{"formula": "α-cristobalite SiO2(101) with an F coverage of 4.9 nm⁻²", "case": "ligand transfer F* + SiBr(CH3)3 → Br* + SiF(CH3)3, which hands Br to a top Si atom (originally bonded to 3 O and 1 F), lateral cell area of 1.63 nm²", "xc": "transition-state theory on r2SCAN+rVV10", "remark": "this method missed its lab check on barriers", "log10 of the rate per vacant site in s⁻¹ for barrier crossing from the gas phase, 1 Torr and 150 °C": -17.8, "log10 of the rate per vacant site in s⁻¹ for barrier crossing from the gas phase, 1 Torr and 250 °C": -14.3, "log10 of the rate per vacant site in s⁻¹ for barrier crossing from the gas phase, 1 Torr and 350 °C": -11.9, "base-10 logarithm of the forward rate constant in s⁻¹ at 150 °C, with the adsorbed state as the initial state": -10.7, "base-10 logarithm of the forward rate constant in s⁻¹ at 250 °C, with the adsorbed state as the initial state": -6.3, "base-10 logarithm of the forward rate constant in s⁻¹ at 350 °C, with the adsorbed state as the initial state": -3.4}
{"formula": "H-Ge(111) surface with each top Ge atom singly terminated", "case": "etch step (*Ge)GeH2Cl + HCl(g) → *GeH + GeH2Cl2(g) (HCl breaking the last Ge-Ge back bond), periodic slab with a lateral area of 1.25 nm²", "xc": "transition-state theory on HSE06-D3(BJ)//r2SCAN+rVV10 with a ωB97M-V cluster correction", "remark": "r2SCAN+rVV10 missed its lab check on barriers", "base-10 logarithm of the reaction rate in s⁻¹ per unoccupied site, starting from the gaseous reactant at 1 Torr and 25 °C": -24.9, "base-10 logarithm of the reaction rate in s⁻¹ per unoccupied site, starting from the gaseous reactant at 1 Torr and 250 °C": -12.9, "base-10 logarithm of the reaction rate in s⁻¹ per unoccupied site, starting from the gaseous reactant at 1 Torr and 600 °C": -6.3, "log10 of the forward rate constant (s⁻¹) at 25 °C, starting from the adsorbed reactant": -18.9, "log10 of the forward rate constant (s⁻¹) at 250 °C, starting from the adsorbed reactant": -5.5}